DFT results

A tantalum dopant on a hafnium site next to the hydrogen interstitial in ferroelectric orthorhombic HfO2 was studied in HSE06, where its metastable trap level E_t − E_v (2+/+) equals 4.43 eV, its metastable trap depth E_c − E_t (2+/+) equals 1.65 eV, its metastable trap level E_t − E_v (+/0) equals 3.08 eV, its metastable trap depth E_c − E_t (+/0) equals 3.00 eV, its metastable trap level E_t − E_v (3−/4−) equals 5.66 eV and its metastable trap depth E_c − E_t (3−/4−) equals 0.42 eV.